| Crystal | Case | Functional | Remark | Transition-state energy referenced to the reactants at infinite separation [eV] | ETS − EIS, with the adsorbed state as initial state (IS) [eV] | Transition-state destabilization by the inhibitor (positive if raised), inhibited minus uninhibited surface at their respective best sites [eV] | Reaction energy before product desorption, relative to the separated reactants [eV] | Reaction energy including product desorption, relative to the separated reactants [eV] |
|---|---|---|---|---|---|---|---|---|
| amorphous SiO₂ surface bearing 4.1 OH groups per nm² | reaction Mo(CO)6 → Mo(CO)5* + CO at a full inhibitor layer of 1,2,4-triazole (bound by triazole + OH* → C2H2N3* + H2O; 3.4 per nm²), less one molecule per cell,, 1.45 nm² surface unit cell | rev-vdW-DF2//r2SCAN+rVV10 | not checked against measurements; one patch of a glass that a learned potential made; the slab has a lower form | 1.18 | 1.74 | 0.66 | 0.82 | 1.11 |